Relaxed structures from a DFT study of W on Ge's site at the 30° Shockley partial in Ge (Fd-3m)

They can include metastable forms and reference structures, such as a clean host or a free molecule. Learned potentials proposed many of the starting structures, and made any amorphous part.

The defect in the perfect supercell (Ge575W, charge -2), relaxed in r2SCAN:
576
Lattice="20.8635 -19.6703 0 20.8635 19.6703 0 0 0 16.0607" pbc="T T T"
Ge 20.864 -17.214 0
Ge 23.181 -16.393 0
Ge 16.228 -13.936 0.001
Ge 23.184 -13.934 0.001
Ge 18.545 -13.115 0
Ge 25.5 -13.113 0
Ge 11.59 -10.657 0
Ge 18.547 -10.656 0.001
Ge 25.506 -10.653 0.001
Ge 13.909 -9.837 0
Ge 20.865 -9.836 0
Ge 13.909 -7.378 0
Ge 20.865 -7.378 0
Ge 27.811 -7.371 0.014
Ge 9.272 -6.557 0
Ge 16.227 -6.558 0
Ge 23.183 -6.559 0
Ge 9.273 -4.098 0
Ge 16.229 -4.1 0
Ge 23.187 -4.1 0
Ge 30.147 -4.107 0.003
Ge 4.633 -3.28 0
Ge 11.591 -3.278 0
Ge 18.547 -3.281 0
Ge 25.506 -3.283 -0.001
Ge 4.635 -0.821 0
Ge 11.591 -0.819 0
Ge 18.547 -0.822 0
Ge 25.505 -0.824 0
Ge 32.446 -0.815 0.014
Ge 6.953 0 0.001
Ge 13.91 0.002 0
Ge 20.865 -0.001 0
Ge 27.824 -0.004 -0.001
Ge 6.955 2.457 0
Ge 13.909 2.46 0
Ge 20.863 2.458 0
Ge 27.819 2.454 0
Ge 34.772 2.452 0.001
Ge 9.272 3.281 0
Ge 16.228 3.279 0.001
Ge 23.182 3.278 0
Ge 30.136 3.278 0
Ge 37.089 3.277 0
Ge 23.179 5.737 -0.001
Ge 30.135 5.736 0
Ge 11.592 6.568 -0.001
Ge 18.541 6.561 0
Ge 25.498 6.557 0
Ge 32.453 6.555 0
Ge 25.497 9.015 0
Ge 13.918 9.841 0.016
Ge 20.856 9.837 0.001
Ge 27.816 9.836 0
Ge 20.861 12.296 -0.001
Ge 27.818 12.294 0
Ge 16.223 13.101 0.017
Ge 23.179 13.112 0.001
Ge 23.179 15.571 0
Ge 18.533 16.385 -0.001
Ge 20.86 19.668 0.001
Ge 19.702 -16.395 2.008
Ge 19.705 -13.937 2.008
Ge 26.663 -13.931 2.007
Ge 15.067 -13.115 2.008
Ge 22.022 -13.115 2.008
Ge 15.068 -10.657 2.008
Ge 22.024 -10.656 2.009
Ge 28.986 -10.648 2.004
Ge 10.431 -9.836 2.007
Ge 17.386 -9.837 2.008
Ge 24.341 -9.836 2.008
Ge 10.432 -7.377 2.007
Ge 17.386 -7.378 2.008
Ge 24.333 -7.377 2.014
Ge 31.299 -7.366 1.999
Ge 12.75 -6.557 2.007
Ge 19.704 -6.56 2.007
Ge 26.647 -6.56 2.012
Ge 33.628 -6.568 2.003
Ge 5.795 -4.098 2.007
Ge 12.75 -4.099 2.007
Ge 19.707 -4.101 2.007
Ge 26.664 -4.1 2.01
Ge 33.604 -4.106 1.998
Ge 8.113 -3.278 2.008
Ge 15.069 -3.279 2.007
Ge 22.025 -3.281 2.007
Ge 28.985 -3.285 2
Ge 35.924 -3.29 1.998
Ge 1.158 -0.822 2.008
Ge 8.114 -0.82 2.008
Ge 15.069 -0.821 2.007
Ge 22.025 -0.822 2.007
Ge 28.979 -0.824 2.01
Ge 35.927 -0.831 2.004
Ge 3.476 -0.001 2.008
Ge 10.432 0.001 2.008
Ge 17.388 -0.002 2.007
Ge 24.344 -0.003 2.006
Ge 31.293 0.012 2.012
Ge 38.244 -0.006 2.005
Ge 3.479 2.458 2.008
Ge 10.433 2.46 2.008
Ge 17.387 2.456 2.007
Ge 24.341 2.456 2.007
Ge 31.29 2.465 2.014
Ge 38.248 2.452 2.007
Ge 5.796 3.28 2.008
Ge 12.752 3.281 2.009
Ge 19.704 3.279 2.008
Ge 26.66 3.277 2.007
Ge 33.612 3.277 2.008
Ge 12.751 5.738 2.005
Ge 19.701 5.738 2.006
Ge 26.658 5.736 2.007
Ge 33.612 5.735 2.009
Ge 15.074 6.547 2.017
Ge 8.117 6.563 2.005
Ge 22.02 6.558 2.007
Ge 28.975 6.558 2.007
Ge 15.068 8.997 2.009
Ge 22.019 9.017 2.006
Ge 28.976 9.016 2.007
Ge 10.44 9.845 1.998
Ge 17.381 9.837 2.01
Ge 24.338 9.835 2.008
Ge 17.403 12.299 2.009
Ge 24.341 12.294 2.008
Ge 19.715 13.11 2.017
Ge 26.659 13.114 2.008
Ge 19.702 15.57 2.005
Ge 22.02 16.389 2.009
Ge 20.863 -17.215 4.015
Ge 23.181 -16.393 4.016
Ge 16.226 -13.938 4.016
Ge 23.184 -13.934 4.016
Ge 18.544 -13.117 4.016
Ge 25.502 -13.112 4.015
Ge 11.59 -10.656 4.016
Ge 18.545 -10.658 4.016
Ge 25.505 -10.653 4.015
Ge 13.908 -9.836 4.015
Ge 20.863 -9.838 4.016
Ge 27.823 -9.832 4.012
Ge 13.908 -7.378 4.015
Ge 20.859 -7.379 4.018
Ge 27.821 -7.373 4.015
Ge 9.274 -6.557 4.015
Ge 16.225 -6.558 4.014
Ge 23.174 -6.559 4.019
Ge 30.143 -6.561 4.007
Ge 9.274 -4.098 4.015
Ge 16.227 -4.1 4.015
Ge 23.183 -4.1 4.016
Ge 30.139 -4.101 4.012
Ge 37.083 -4.103 4.009
Ge 4.636 -3.278 4.016
Ge 11.592 -3.278 4.015
Ge 18.546 -3.282 4.014
Ge 25.502 -3.281 4.015
Ge 32.459 -3.285 4.007
Ge 4.637 -0.819 4.016
Ge 11.592 -0.82 4.016
Ge 18.547 -0.825 4.014
Ge 25.501 -0.822 4.016
Ge 32.45 -0.825 4.015
Ge 39.405 -0.826 4.014
Ge 6.955 0.002 4.016
Ge 13.911 -0.001 4.016
Ge 20.865 -0.002 4.015
Ge 27.82 -0.002 4.015
Ge 34.77 -0.007 4.012
Ge 6.957 2.461 4.015
Ge 13.91 2.457 4.016
Ge 20.864 2.457 4.015
Ge 27.817 2.457 4.016
Ge 34.77 2.452 4.015
Ge 9.275 3.283 4.015
Ge 16.231 3.27 4.019
Ge 23.182 3.278 4.014
Ge 30.133 3.285 4.019
Ge 37.088 3.273 4.015
Ge 9.277 5.742 4.014
Ge 16.23 5.726 4.02
Ge 23.18 5.736 4.014
Ge 30.132 5.742 4.018
Ge 11.595 6.564 4.014
Ge 18.545 6.557 4.017
Ge 25.498 6.557 4.015
Ge 32.453 6.556 4.016
Ge 11.592 9.023 4.009
Ge 18.542 9.016 4.014
Ge 25.499 9.016 4.015
Ge 13.914 9.838 4.012
Ge 20.862 9.834 4.017
Ge 27.816 9.837 4.014
Ge 13.9 12.299 4.018
Ge 20.874 12.294 4.021
Ge 27.821 12.295 4.014
Ge 16.225 13.107 4.012
Ge 23.189 13.113 4.02
Ge 23.182 15.572 4.016
Ge 18.539 16.385 4.014
Ge 20.859 19.666 4.015
Ge 19.702 -16.396 6.023
Ge 19.705 -13.937 6.023
Ge 26.663 -13.931 6.023
Ge 15.066 -13.117 6.023
Ge 22.023 -13.115 6.023
Ge 15.067 -10.658 6.023
Ge 22.024 -10.656 6.023
Ge 28.982 -10.649 6.023
Ge 10.431 -9.835 6.023
Ge 17.384 -9.838 6.023
Ge 24.342 -9.835 6.023
Ge 10.432 -7.377 6.023
Ge 17.381 -7.379 6.023
Ge 24.34 -7.376 6.023
Ge 31.295 -7.371 6.023
Ge 12.75 -6.558 6.023
Ge 19.697 -6.559 6.023
Ge 26.659 -6.559 6.022
Ge 33.618 -6.561 6.022
Ge 5.798 -4.097 6.023
Ge 12.751 -4.099 6.023
Ge 19.704 -4.101 6.023
Ge 26.662 -4.1 6.023
Ge 33.607 -4.101 6.023
Ge 8.115 -3.277 6.023
Ge 15.069 -3.28 6.023
Ge 22.022 -3.28 6.023
Ge 28.983 -3.283 6.023
Ge 35.929 -3.288 6.023
Ge 1.158 -0.822 6.023
Ge 8.116 -0.819 6.023
Ge 15.07 -0.823 6.023
Ge 22.023 -0.822 6.023
Ge 28.977 -0.823 6.023
Ge 35.926 -0.828 6.023
Ge 3.476 -0.001 6.023
Ge 10.433 0.002 6.023
Ge 17.39 -0.009 6.023
Ge 24.341 -0.001 6.022
Ge 31.296 -0.001 6.023
Ge 38.245 -0.007 6.023
Ge 17.391 2.447 6.023
Ge 3.479 2.458 6.023
Ge 10.434 2.461 6.023
Ge 24.34 2.458 6.023
Ge 31.292 2.458 6.023
Ge 38.248 2.452 6.023
Ge 5.797 3.281 6.023
Ge 12.752 3.281 6.023
Ge 19.706 3.276 6.023
Ge 26.658 3.279 6.023
Ge 33.611 3.275 6.023
Ge 12.751 5.74 6.023
Ge 19.704 5.735 6.023
Ge 26.657 5.738 6.023
Ge 33.611 5.734 6.023
Ge 8.118 6.562 6.023
Ge 15.071 6.557 6.023
Ge 22.023 6.556 6.023
Ge 28.973 6.563 6.023
Ge 15.064 9.017 6.023
Ge 22.023 9.015 6.023
Ge 28.975 9.02 6.023
Ge 10.439 9.839 6.023
Ge 17.384 9.836 6.023
Ge 24.341 9.835 6.023
Ge 17.382 12.295 6.023
Ge 24.351 12.294 6.023
Ge 19.704 13.11 6.023
Ge 26.666 13.114 6.023
Ge 19.701 15.57 6.023
Ge 22.019 16.389 6.023
Ge 20.863 -17.215 8.031
Ge 23.181 -16.393 8.031
Ge 16.226 -13.938 8.03
Ge 23.184 -13.934 8.031
Ge 18.544 -13.117 8.03
Ge 25.502 -13.112 8.031
Ge 11.59 -10.656 8.031
Ge 18.545 -10.658 8.03
Ge 25.505 -10.653 8.031
Ge 13.908 -9.836 8.031
Ge 20.863 -9.837 8.03
Ge 27.823 -9.833 8.033
Ge 13.908 -7.378 8.031
Ge 20.858 -7.379 8.028
Ge 27.821 -7.373 8.03
Ge 9.274 -6.556 8.032
Ge 16.225 -6.559 8.032
Ge 23.174 -6.559 8.027
Ge 30.143 -6.561 8.039
Ge 9.274 -4.098 8.031
Ge 16.228 -4.1 8.031
Ge 23.183 -4.1 8.029
Ge 30.139 -4.101 8.033
Ge 37.083 -4.103 8.036
Ge 4.636 -3.278 8.03
Ge 11.591 -3.278 8.031
Ge 18.547 -3.283 8.032
Ge 25.501 -3.281 8.031
Ge 32.459 -3.285 8.039
Ge 4.637 -0.819 8.031
Ge 11.592 -0.82 8.031
Ge 18.548 -0.825 8.032
Ge 25.501 -0.822 8.03
Ge 32.45 -0.825 8.03
Ge 39.405 -0.826 8.032
Ge 6.955 0.002 8.03
Ge 13.911 -0.001 8.03
Ge 20.865 -0.002 8.031
Ge 27.82 -0.002 8.031
Ge 34.77 -0.007 8.033
Ge 6.957 2.461 8.031
Ge 13.91 2.457 8.03
Ge 20.864 2.457 8.032
Ge 27.817 2.457 8.029
Ge 34.77 2.452 8.031
Ge 9.275 3.283 8.031
Ge 16.231 3.27 8.027
Ge 23.182 3.277 8.031
Ge 30.133 3.285 8.027
Ge 37.088 3.273 8.031
Ge 9.277 5.742 8.032
Ge 16.23 5.726 8.025
Ge 23.181 5.736 8.032
Ge 30.132 5.742 8.028
Ge 11.595 6.563 8.032
Ge 18.545 6.557 8.029
Ge 25.499 6.557 8.031
Ge 32.453 6.556 8.03
Ge 11.592 9.023 8.037
Ge 18.542 9.017 8.032
Ge 25.499 9.016 8.032
Ge 13.914 9.838 8.033
Ge 20.862 9.834 8.03
Ge 27.817 9.837 8.032
Ge 13.9 12.3 8.025
Ge 20.873 12.294 8.026
Ge 27.821 12.295 8.033
Ge 16.225 13.107 8.034
Ge 23.189 13.113 8.026
Ge 23.183 15.572 8.03
Ge 18.539 16.385 8.032
Ge 20.859 19.666 8.031
Ge 19.702 -16.395 10.039
Ge 19.705 -13.937 10.038
Ge 26.664 -13.931 10.039
Ge 15.067 -13.115 10.038
Ge 22.022 -13.115 10.038
Ge 15.068 -10.657 10.038
Ge 22.024 -10.656 10.037
Ge 28.986 -10.648 10.042
Ge 10.431 -9.836 10.039
Ge 17.386 -9.837 10.038
Ge 24.341 -9.836 10.038
Ge 10.432 -7.377 10.04
Ge 17.386 -7.379 10.039
Ge 24.333 -7.377 10.031
Ge 31.299 -7.366 10.046
Ge 12.75 -6.557 10.039
Ge 19.704 -6.56 10.039
Ge 26.647 -6.56 10.032
Ge 33.628 -6.568 10.041
Ge 5.795 -4.098 10.039
Ge 12.751 -4.099 10.039
Ge 19.707 -4.102 10.039
Ge 26.664 -4.1 10.036
Ge 33.604 -4.106 10.047
Ge 8.113 -3.278 10.038
Ge 15.069 -3.279 10.039
Ge 22.025 -3.281 10.039
Ge 28.985 -3.284 10.045
Ge 35.924 -3.29 10.048
Ge 1.158 -0.822 10.038
Ge 8.114 -0.82 10.038
Ge 15.069 -0.821 10.039
Ge 22.025 -0.822 10.039
Ge 28.979 -0.824 10.036
Ge 35.927 -0.831 10.042
Ge 3.475 0 10.038
Ge 10.432 0.001 10.038
Ge 17.388 -0.002 10.038
Ge 24.344 -0.003 10.039
Ge 31.292 0.012 10.033
Ge 38.244 -0.006 10.041
Ge 3.479 2.458 10.038
Ge 10.433 2.46 10.039
Ge 17.387 2.455 10.038
Ge 24.341 2.456 10.039
Ge 31.29 2.465 10.032
Ge 38.248 2.452 10.039
Ge 5.796 3.28 10.039
Ge 12.752 3.281 10.037
Ge 19.704 3.279 10.038
Ge 26.66 3.277 10.039
Ge 33.612 3.276 10.038
Ge 12.751 5.738 10.041
Ge 19.701 5.738 10.04
Ge 26.658 5.736 10.039
Ge 33.612 5.734 10.038
Ge 15.075 6.547 10.029
Ge 8.117 6.563 10.041
Ge 22.02 6.557 10.039
Ge 28.976 6.558 10.039
Ge 15.068 8.997 10.037
Ge 22.019 9.017 10.04
Ge 28.976 9.016 10.039
Ge 10.44 9.845 10.048
Ge 17.381 9.838 10.037
Ge 24.338 9.835 10.038
Ge 17.402 12.299 10.037
Ge 24.341 12.294 10.039
Ge 19.714 13.11 10.029
Ge 26.658 13.114 10.039
Ge 19.703 15.57 10.041
Ge 22.02 16.389 10.037
Ge 20.864 -17.214 12.046
Ge 23.181 -16.393 12.046
Ge 16.228 -13.936 12.046
Ge 23.184 -13.934 12.045
Ge 18.545 -13.115 12.046
Ge 25.5 -13.113 12.046
Ge 11.591 -10.657 12.046
Ge 18.547 -10.657 12.046
Ge 25.505 -10.653 12.046
Ge 13.909 -9.837 12.046
Ge 20.865 -9.837 12.046
Ge 27.821 -9.832 12.05
Ge 13.909 -7.378 12.046
Ge 20.865 -7.378 12.046
Ge 27.81 -7.371 12.031
Ge 9.272 -6.557 12.046
Ge 16.227 -6.558 12.046
Ge 23.183 -6.559 12.046
Ge 9.273 -4.098 12.046
Ge 16.229 -4.1 12.046
Ge 23.187 -4.1 12.046
Ge 30.147 -4.107 12.043
Ge 4.633 -3.279 12.046
Ge 11.591 -3.278 12.046
Ge 18.547 -3.281 12.046
Ge 25.506 -3.284 12.047
Ge 4.635 -0.821 12.046
Ge 11.591 -0.819 12.046
Ge 18.547 -0.822 12.046
Ge 25.505 -0.824 12.045
Ge 32.445 -0.815 12.031
Ge 39.408 -0.825 12.048
Ge 6.953 0 12.046
Ge 13.91 0.001 12.046
Ge 20.865 -0.001 12.046
Ge 27.824 -0.004 12.047
Ge 34.769 -0.005 12.05
Ge 6.955 2.458 12.046
Ge 13.909 2.46 12.046
Ge 20.863 2.458 12.046
Ge 27.819 2.454 12.046
Ge 34.772 2.452 12.046
Ge 9.272 3.281 12.046
Ge 16.228 3.279 12.045
Ge 23.182 3.278 12.046
Ge 30.136 3.278 12.046
Ge 37.089 3.276 12.046
Ge 9.277 5.738 12.048
Ge 16.224 5.736 12.047
Ge 23.179 5.737 12.046
Ge 30.135 5.736 12.046
Ge 11.593 6.569 12.046
Ge 18.541 6.561 12.045
Ge 25.498 6.556 12.046
Ge 32.454 6.555 12.046
Ge 18.536 9.02 12.049
Ge 25.497 9.015 12.046
Ge 13.918 9.841 12.03
Ge 20.857 9.836 12.045
Ge 27.816 9.836 12.046
Ge 20.861 12.296 12.047
Ge 27.817 12.294 12.046
Ge 16.223 13.101 12.03
Ge 23.179 13.112 12.045
Ge 23.179 15.571 12.046
Ge 18.533 16.385 12.046
Ge 20.86 19.668 12.046
Ge 30.125 -6.569 12.059
Ge 37.086 -4.107 12.056
Ge 32.461 -3.265 12.059
Ge 11.596 9.021 12.056
Ge 13.893 12.304 12.076
Ge 19.708 -16.386 14.053
Ge 19.709 -13.93 14.054
Ge 26.655 -13.943 14.054
Ge 15.068 -13.116 14.054
Ge 22.026 -13.111 14.054
Ge 15.069 -10.657 14.053
Ge 22.028 -10.653 14.054
Ge 28.978 -10.672 14.053
Ge 10.431 -9.836 14.053
Ge 17.387 -9.837 14.054
Ge 24.345 -9.834 14.054
Ge 31.278 -9.826 14.054
Ge 10.432 -7.377 14.054
Ge 17.387 -7.378 14.053
Ge 24.347 -7.375 14.053
Ge 31.333 -7.363 14.052
Ge 12.75 -6.557 14.054
Ge 19.705 -6.559 14.053
Ge 26.664 -6.562 14.053
W 33.618 -6.56 14.052
Ge 5.794 -4.098 14.053
Ge 12.75 -4.099 14.053
Ge 19.707 -4.1 14.053
Ge 26.67 -4.102 14.053
Ge 33.612 -4.138 14.053
Ge 8.112 -3.278 14.053
Ge 15.069 -3.279 14.053
Ge 22.026 -3.281 14.053
Ge 28.991 -3.288 14.053
Ge 35.916 -3.266 14.053
Ge 1.155 -0.825 14.053
Ge 8.114 -0.82 14.053
Ge 15.069 -0.82 14.053
Ge 22.026 -0.822 14.053
Ge 28.983 -0.829 14.053
Ge 35.947 -0.815 14.053
Ge 3.472 -0.005 14.054
Ge 10.431 0.002 14.053
Ge 17.388 -0.001 14.053
Ge 24.345 -0.003 14.053
Ge 31.301 -0.003 14.053
Ge 38.254 0.011 14.053
Ge 3.474 2.452 14.053
Ge 10.433 2.46 14.053
Ge 17.386 2.457 14.053
Ge 24.341 2.456 14.053
Ge 31.295 2.453 14.053
Ge 38.257 2.465 14.053
Ge 5.79 3.271 14.054
Ge 12.75 3.284 14.053
Ge 19.704 3.28 14.053
Ge 26.66 3.276 14.053
Ge 33.613 3.275 14.053
Ge 12.75 5.742 14.053
Ge 19.7 5.739 14.053
Ge 26.658 5.735 14.053
Ge 33.613 5.733 14.053
Ge 8.104 6.548 14.053
Ge 15.067 6.567 14.053
Ge 22.019 6.558 14.053
Ge 28.976 6.557 14.053
Ge 15.055 9.02 14.054
Ge 22.017 9.018 14.053
Ge 28.976 9.015 14.053
Ge 17.372 9.843 14.053
Ge 24.336 9.835 14.053
Ge 17.376 12.302 14.053
Ge 24.339 12.294 14.054
Ge 19.692 13.109 14.053
Ge 26.657 13.113 14.054
Ge 19.697 15.568 14.053
Ge 22.014 16.387 14.053
Ge 30.126 -6.569 16.047
Ge 32.462 -3.265 16.047
Ge 13.893 12.304 16.028
Ge 27.821 -9.832 16.057
Ge 37.086 -4.107 16.051
Ge 39.408 -0.825 16.059
Ge 34.769 -0.004 16.057
Ge 9.277 5.738 16.059
Ge 16.223 5.737 16.059
Ge 11.596 9.021 16.051
Ge 18.536 9.02 16.058
